First-principles data

Formula & Space group & Theory & Elastic constant C44 [GPa] & VRH Poisson's ratio & v_L (polycrystal) [km s⁻¹] & Speed of sound (shear waves, polycrystal) [km s⁻¹] & θ_D from elastic constants [K] \\
\hline
ordered Sr0.5Ca0.5AuGa & P-3m1, no. 164 & PET-OMAD-S (machine-learned potential) & 23.79 & 0.303 & 3.362 & 1.787 & 210.5 \\